Computed values

crystal; space group; case; theory; density of states within about 0.2 eV of the Fermi level [states/eV per atom]; shear modulus (Hill average) [GPa]; Young's modulus (Hill average) [GPa]; elastic constant C11 [GPa]; elastic constant C12 [GPa]; elastic constant C13 [GPa]
Hf5MoNi4; P4/mmm; on the lattice of Hf5MoRu4; DFT-PBEsol; 0.972; 43.71; 118.2; 198.3; 110.2; 100.2